[r2SCAN+rVV10] fluorinated monoclinic HfO2(-111) surface (18.3 F/nm²), Ta atom (bonded to 5 N) of intact adsorbed Ta(NMe2)5, adsorbed at an areal density of 0.76/nm² (remark: the surface is metastable, as it has a lower form; a bond of the surface opens): minimum Ta–N bond length = 1.94 Å, longest Ta-N bond distance = 2.26 Å, vertical distance above the highest heavy atom of the adsorbate-free surface = 3.6 Å